DFT results

## bare (100) face of TiN, reaction ZrCp(NMe2)3 → Zr(C5H5)(NMe2)2* + NMe2* (ZrCp(NMe2)3 = (cyclopentadienyl)tris(dimethylamido)zirconium) at a full inhibitor layer of aniline (bound by aniline → C6H6N* + ½ H2; 4.5 per nm²), surface cell area 1.78 nm²
optB88-vdW//r2SCAN+rVV10 results
remark: not checked against measurements; from a constrained structure, not a true saddle; its electronic state is in doubt; the inhibitors move aside, over an unknown barrier
activation barrier (from the adsorbed state): 4.87 eV

## amorphous HfO2 with 6.7 OH/nm², reaction [C4H9S]* + Y(MeCp)3 → MeCp* + [C4H9S]Y(MeCp)2 (Y(MeCp)3 = tris(methylcyclopentadienyl)yttrium) at a full inhibitor layer of butanethiol (bound by BuSH + OH* → C4H9S* + H2O; 3.3 per nm²), surface cell area 1.19 nm²
optB88-vdW//r2SCAN+rVV10 results
remark: not checked against measurements; one patch of a glass that a learned potential made
reaction energy (from the separated reactants to the separated products): 1.17 eV

## bare Pt(111) surface, tricarbonyl(trimethylenemethane)ruthenium adsorbed on a full inhibitor layer of acetic acid (bound by AcOH → C2H3O2* + ½ H2; 7.2 per nm²), 10 Pa gas pressure, 1.67 nm² cell
transition-state theory on rev-vdW-DF2//r2SCAN+rVV10 results
remark: not checked against measurements; with estimated vibrations
log10 of the equilibrium fractional coverage by the intact molecule, ignoring reactions (250 °C): -11.8

## bare W(110), reaction Mo(C6H6)2 → C12H11Mo* + H* (by C-H scission) at a full inhibitor layer of acetylacetone (enol) (bound by Hacac → C5H7O2* + ½ H2; 2.7 per nm²), 1.48 nm² cell
r2SCAN+rVV10 results
remark: not checked against measurements; an unconfirmed saddle; the top may be a constrained point on the way into the layer
activation barrier (from the adsorbed state): 3.19 eV

## SiOCH model surface of methylated a-SiO2 (2.8 Si-CH3/nm², 1.4 OH/nm²), reaction O-H* + Ru(EtCp)(dmpd) → O-Ru(EtCp)* + Hdmpd (Ru(EtCp)(dmpd) = (2,4-dimethylpentadienyl)(ethylcyclopentadienyl)ruthenium) at a full inhibitor layer of bis(dimethylamino)dimethylsilane (bound by SiMe2(NMe2)2 + H* → SiC4H12N* + C2H7N; 0.7 per nm²), 10 Pa gas pressure, 1.45 nm² cell
transition-state theory on HSE06-D3(BJ)//r2SCAN+rVV10 results
remark: not checked against measurements; a spectator ligand has slipped on or left its metal; from a constrained structure, not a true saddle; one patch of a glass that a learned potential made; the slab may have a lower form; the top may be a constrained point on the way into the layer; with estimated vibrations
log10 of the rate constant of the reaction from the adsorbed state in s⁻¹ (250 °C): -4.7
log10 of the reverse rate constant in s⁻¹ (250 °C): 6.3

## Mo(110) with a (2×1) overlayer of 0.5 ML O in threefold hollow sites, MoO2Cl2 adsorbed on a full inhibitor layer of (dimethylamino)trimethylsilane (bound by SiMe3(NMe2) → SiC3H9* + C2H6N*; 1.1 per nm²), less one molecule per cell,, surface cell area 1.82 nm²
transition-state theory on r2SCAN+rVV10 results
remark: not checked against measurements; with estimated vibrations
Arrhenius activation energy of molecular desorption (400 °C): 2.51 eV
log10 of the prefactor of molecular desorption in s⁻¹ (400 °C): 17.8
log10 of the rate constant of molecular desorption in s⁻¹ (250 °C): -6.4
log10 of the rate constant of molecular desorption in s⁻¹ (400 °C): -1.0
log10 of the rate constant of molecular desorption in s⁻¹ (550 °C): 2.4

## bare Cu(100) surface, reaction MoCl5 → MoCl4* + Cl* at a full inhibitor layer of (dimethylamino)trimethylsilane (bound by SiMe3(NMe2) → SiC5H14N* + ½ H2; 2.0 per nm²), less one molecule per cell,, 10 Pa gas pressure, 1.01 nm² cell
transition-state theory on optB88-vdW//r2SCAN+rVV10 results
remark: not checked against measurements; the product can fall back, so it assumes a further step that takes 1 s; with estimated vibrations
log10 of the net rate per site in s⁻¹, ignoring competing reactions (250 °C): -1.0
log10 of the net rate per site in s⁻¹, ignoring competing reactions (400 °C): -0.6
log10 of the net rate per site in s⁻¹, ignoring competing reactions (550 °C): -0.4

## Ru(chd)(CO)2*-decorated amorphous Al2O3 (7.2 OH per nm²), made by Ru(chd)(CO)3 → Ru(chd)(CO)2* + CO, H2 adsorbed, surface cell area 1.11 nm²
r2SCAN+rVV10 results
remark: one patch of a glass that a learned potential made; the slab has a lower form
shortest distance from the molecule's H to the surface's H: 2.28 Å
net Bader charge of the adsorbed molecule: 0.00 e

## amorphous Si3N4 with 4.3 NH2 and 4.3 NH per nm², carrying the product of Ru(PhEt)(Et-chd) → Ru(PhEt)* + Et-chd, reaction Ru(PhEt)* + H2 → Ru(PhEt)(H2) (which leaves the surface, with the co-reactant's H-H bond parted), surface cell area 1.16 nm²
r2SCAN+rVV10 results
remark: not checked against measurements; its edge-sharing tetrahedra may be unusually reactive; one patch of a glass that a learned potential made; the precursor's own reaction is doubtful; the reference surface relaxed to a lower form; the slab has a lower form; the surface rearranged as it relaxed
reaction energy (from the separated reactants to the adsorbed products): -0.39 eV

## bare Ru(0001) surface, bis(cyclopentadienyl)dimethylhafnium adsorbed on a full inhibitor layer of butanethiol (bound by BuSH → C4H9S* + ½ H2; 5.7 per nm²), less one molecule per cell,, 10 Pa gas pressure, 1.57 nm² cell
transition-state theory on r2SCAN+rVV10 results
remark: not checked against measurements; with estimated vibrations
log10 of the equilibrium fractional coverage by the intact molecule, ignoring reactions (250 °C): -8.4

## hydroxylated rutile SnO2(110) surface, terminal OH density 4.7 nm⁻² and bridging OH density 4.7 nm⁻², reaction O-H* + HfCl4 → O-HfCl3* + HCl, surface cell area 1.29 nm²
r2SCAN+rVV10 results
remark: not checked against measurements; sensitive to the slab's thickness
reaction energy (from the separated reactants to the adsorbed products): -1.18 eV
reaction energy (from the separated reactants to the separated products): -0.77 eV
desorption energy of the gaseous product: 0.42 eV

## wurtzite CoO(0001) with 5.7 bridging OH per nm² (a model of cobalt's native oxide), reaction Ru(tmm)(CO)3 → Ru(tmm)(CO)2* + CO (Ru(tmm)(CO)3 = tricarbonyl(trimethylenemethane)ruthenium) at a full inhibitor layer of ethanol (bound by EtOH + OH* → C2H5O* + H2O; 5.7 per nm²), 1.40 nm² cell, gas at 10 Pa
transition-state theory on optB88-vdW//r2SCAN+rVV10 results
remark: not checked against measurements; from a constrained structure, not a true saddle; the inhibitors move aside, over an unknown barrier; this method nearly closes the oxide's gap; with estimated vibrations
log10 of the rate constant of the reaction from the adsorbed state in s⁻¹ (250 °C): -25.2